* IrAl in Pm-3m, slip by 1/2[1-11] on (110), under 3% compressive strain along the plane's normal, counting the work against that constant stress: PBEsol on r2SCAN geometries (remark: not checked against measurements) GSFE at full slip (normal relaxation only) 1805 mJ/m²